First-principles data

PBEsol predicts that tetragonal ordered Ge0.5Si0.5O2 in I41/a (constrained to the ZrSiO4 lattice) has a mean nearest-neighbour distance of 1.765 Å and a Ge-site bond length averaged over the 8 nearest neighbours of 2.176 Å. PBEsol gives cubic KBr in Fm-3m (constrained to the RbBr lattice) a mean nearest-neighbour distance of 3.424 Å and a K-site bond length averaged over the 6 nearest neighbours of 3.424 Å. PBEsol gives In3GaAs4 in P-4m2 (on the lattice of In3GaP4) a mean nearest-neighbour distance of 2.481 Å and an As-site bond length averaged over the 4 nearest neighbours of 2.499 Å. r2SCAN predicts that wurtzite LiI (under +3% shear between [11-20] and [0001]) (remark: doubtful) has a mean nearest-neighbour distance of 2.759 Å, a min. I–1NN distance of 2.759 Å and a d_max from I to its first coordination shell of 2.780 Å. PBEsol gives AlB3N4 in P-43m (+1.12% shear strain between [110] and [001]) a mean nearest-neighbour distance of 1.630 Å, a min. B–1NN distance of 1.608 Å and a d_max from B to its first coordination shell of 1.625 Å. PBEsol predicts that rhombohedral CaGe2 in R-3m (constrained to the CaSi2 lattice) has a mean nearest-neighbour distance of 2.649 Å and a Ge-site bond length averaged over the 3 nearest neighbours of 2.470 Å. PBEsol predicts that tetragonal Ru2Al3 in I4/mmm (constrained to the W2Al3 lattice) has a mean nearest-neighbour distance of 2.657 Å and a Ru-site bond length averaged over the 10 nearest neighbours of 2.740 Å. PBEsol gives cubic Na2Te in Fm-3m ((001)-plane biaxial strain: -2.4%, cell clamped out of plane) a mean nearest-neighbour distance of 3.084 Å, a min. Te–1NN distance of 3.084 Å and a d_max from Te to its first coordination shell of 3.084 Å. PBEsol gives rhombohedral ordered AlP0.5Sb0.5 in R3m (constrained to the Al2PAs lattice) a mean nearest-neighbour distance of 2.353 Å and a Sb-site bond length averaged over the 4 nearest neighbours of 2.512 Å. PBEsol gives rhombohedral ordered Sc0.5Ga0.5N in R-3m ((0001)-plane biaxial strain: +2%, cell clamped out of plane) a mean nearest-neighbour distance of 2.193 Å, a min. Sc–1NN distance of 2.226 Å and a d_max from Sc to its first coordination shell of 2.226 Å. PBEsol predicts that trigonal CaGaSiH in P3m1 (ε_biax = -1.5% in the (0001) plane) (remark: doubtful) has a mean nearest-neighbour distance of 2.051 Å and a strain along the (0001) plane normal of 1.072 %. r2SCAN gives trigonal TaTiC in P3m1 (constrained to the TaVC lattice) a mean nearest-neighbour distance of 2.109 Å and a Ti-site bond length averaged over the 3 nearest neighbours of 2.093 Å. PBEsol predicts that cubic Rb2Te in Fm-3m (constrained to the Rb2Se lattice) has a mean nearest-neighbour distance of 3.445 Å and a Te-site bond length averaged over the 8 nearest neighbours of 3.445 Å. PBEsol predicts that cubic CaPd2 in Fd-3m (constrained to the CaAl2 lattice) has a mean nearest-neighbour distance of 2.970 Å and a Pd-site bond length averaged over the 6 nearest neighbours of 2.808 Å. PBEsol predicts that MgZnO2 in R3m (+2.25% uniaxial strain along [11-20], other dimensions held) has a mean nearest-neighbour distance of 1.980 Å, a min. Zn–1NN distance of 1.978 Å and a d_max from Zn to its first coordination shell of 2.000 Å. PBEsol gives NaCl-type CaSe ((001)-plane biaxial strain: -3%, cell clamped out of plane) a mean nearest-neighbour distance of 2.846 Å, a min. Se–1NN distance of 2.846 Å and a d_max from Se to its first coordination shell of 2.934 Å.